Calculated properties

PBEsol predicts that the (100) surface of Cs2CaI4 (space group I4/mmm) (12.1 Å film) has an electron affinity of 1.77 eV.
r2SCAN+rVV10 gives Zn_Co (site 2 of 2) in intermetallic Co3Ni (space group I4/mmm) (1 in 24) a density of states within about 0.4 eV of the Fermi level of 0.812 states/eV per atom, a spin polarisation near the Fermi level of -66.92 %, a net spin moment of the cell of 47.39 μB and a largest spin moment on one atom of 1.983 μB.
HSE06 predicts that Tl2VCl6 (space group Fm-3m) has a net magnetic moment of 0.11 μB per atom.
PBEsol predicts that intermetallic Ni7Ru (space group P-6m2) has a net magnetic moment of 0.54 μB per atom.
PBEsol gives the (11-20) face of strontium bismuth oxide (SrBiO3) (space group R-3) (9.1 Å film) a surface energy of 0.59 J/m².
r2SCAN gives Cr_Ga in zinc-blende GaN (1 in 27) a lattice constant a of 4.501 Å, a mean distance from the doped site to its 4 nearest neighbours of 1.954 Å and a change in volume per atom of 0.200 %.
optB88-vdW predicts that V_Sr^{×} (9-fold site) in strontium palladium arsenide (Sr3Pd2As3) (space group P2_1/m) (32-atom cell) has a density of states within about 0.4 eV of the Fermi level of 0.456 states/eV per atom.
LDA gives CdIn2SiAs4 (space group I-42m) a computed gap between filled and empty levels of 0.021 eV.
HSE06 predicts that a slab cut parallel to the (001) plane of intermetallic Ta2W3 (about 8 Å thick ({100} on the underlying cubic axes), with Nb for the outermost W) has a density of states within about 0.2 eV of the Fermi level of 0.877 states/eV per atom.
r2SCAN predicts that Si_Ni^{×} in strontium nickel silicide (Sr2NiSi3) (space group Pmm2) (24-atom cell, from the pure elements) has a formation energy of 0.54 eV.
rev-vdW-DF2 gives In_i^{×} in intermetallic Ca2Pt3InAl4 (space group P-4m2) (30-atom cell) a density of states within about 0.4 eV of the Fermi level of 0.429 states/eV per atom.
MS-PBEl predicts that the (111) face of AuCu3-type UAl3 (9.7 Å film) (remark: not the ground state) has a density of states within about 0.2 eV of the Fermi level of 1.547 states/eV per atom, a spin polarisation near the Fermi level of 52.45 % and a largest spin moment on one atom of 2.192 μB.
HSE06 gives Si_Sb (site 3 of 4) in In3Al2AsSb4 (space group C2) (1 in 12) a substitution energy of 1.58 eV.
HSE06 predicts that palladium germanide (Pd2Ge3) (space group Pnma) has a density of states within about 0.4 eV of the Fermi level of 0.181 states/eV per atom.
HSEsol gives a neutral N-on-P antisite (site 2 of 4) in Ga6AlN3P4 (space group R3m) (56-atom cell) a computed gap between filled and empty levels of 0.000 eV.
HISS predicts that enargite-type Cu3PS4 has a computed widest gap near the Fermi level of 2.714 eV and a computed gap between filled and empty levels of 2.714 eV.